{"compound": "rhombohedral MnNi4", "space_group": "R-3m", "method": "MACE-MPA-0 (machine-learned potential)", "min. optical phonon freq. at Γ (imag. as negative) [cm-1]": 80.90}
{"compound": "trigonal NbSeTe", "space_group": "P-3m1", "method": "PBE+D3(BJ)", "min. optical phonon freq. at Γ (imag. as negative) [cm-1]": 23.16}
{"compound": "ZrSnSe4", "system": "two-dimensional (2D) nanosheet, biaxially strained in plane by +3%", "method": "PET-OMat-S+D3(BJ) (machine-learned potential)", "min. optical phonon freq. at Γ (imag. as negative) [cm-1]": 17.98}
{"compound": "InAlN2", "space_group": "R3m", "method": "PET-OMat-S (machine-learned potential)", "min. optical phonon freq. at Γ (imag. as negative) [cm-1]": 143.6}
{"compound": "hexagonal Li2AuAgSn2", "space_group": "P-6m2", "method": "PET-OMAD-S (machine-learned potential)", "min. optical phonon freq. at Γ (imag. as negative) [cm-1]": 20.65}
{"compound": "rhombohedral ordered InTe0.5Se0.5", "space_group": "R3m", "method": "DFT-LDA", "min. optical phonon freq. at Γ (imag. as negative) [cm-1]": 36.31}
{"compound": "wurtzite MgO", "space_group": "P63mc", "system": "+1.6% uniaxial strain along [11-20]", "expt.": "unstrained MgO (Fm-3m): electronic permittivity 2.95 (table mostly at 300 K)", "method": "GGA-PBEsol", "min. optical phonon freq. at Γ (imag. as negative) [cm-1]": 207.6, "orientationally averaged electronic relative permittivity εr,∞": 3.018}
{"compound": "tetragonal ThAu2Al2", "space_group": "P4/nmm", "system": "ε_biax = +0.75% in the (110) plane", "method": "r²SCAN", "min. optical phonon freq. at Γ (imag. as negative) [cm-1]": 56.48}
{"compound": "orthorhombic SnSrTi2O6", "space_group": "Amm2", "method": "r²SCAN", "min. optical phonon freq. at Γ (imag. as negative) [cm-1]": -66.85}
{"compound": "BaSr2Ta3O9", "space_group": "Cmmm", "method": "MACE-MPA-0 (machine-learned potential)", "min. optical phonon freq. at Γ (imag. as negative) [cm-1]": 60.92}
{"compound": "rhombohedral LiNaClBr", "space_group": "R3m", "system": "ε_biax = -3% in the (0001) plane", "method": "GGA-PBE", "min. optical phonon freq. at Γ (imag. as negative) [cm-1]": 84.99, "orientationally averaged electronic relative permittivity εr,∞": 2.955}
{"compound": "NaMgAs", "space_group": "P4/nmm", "system": "+1.2% biaxial strain in the (001) plane", "method": "GGA-PBE", "min. optical phonon freq. at Γ (imag. as negative) [cm-1]": 69.73}